{"compound": "In6Sb2Zn", "space_group": "#189", "method": "r2SCAN+rVV10", "bare conduction-electron plasma energy Ep [eV]": 5.40, "lowest principal unscreened plasma frequency [eV]": 5.07, "lowest-energy plasmon [eV]": 11.94, "plasmonic figure of merit −ε′/ε″ at 633 nm": 0.81, "solar-weighted absorptance of an optically thick sample [%]": 23, "daylight transmittance of a 10 nm film [%]": 10}